First-principles data

Calculations on an interstitial boron atom (B_i) in trigonal tantalum hemicarbide [P-3m1] (B2H6 and H2 partial pressures of 1 bar each, compound formation neglected) with RPBE on rescaled r2SCAN geometries (remark: not checked against measurements; beyond the dilute limit, so only a formal value) yield a log10 of the boron solubility (atoms per host atom) at 100 °C of 3.6, a log10 of the boron solubility (atoms per host atom) at 400 °C of 4.1 and a log10 of the boron solubility (atoms per host atom) at 800 °C of 4.5.

Calculations on an interstitial boron atom (B_i) in hexagonal tungsten carbide [P-6m2] (B2H6 and H2 partial pressures of 1 bar each, compound formation neglected) with r2SCAN+rVV10 on rescaled r2SCAN geometries (remark: not checked against measurements; beyond the dilute limit, so only a formal value) yield a log10 of the boron solubility (atoms per host atom) at 400 °C of -0.3 and a log10 of the boron solubility (atoms per host atom) at 800 °C of 1.6.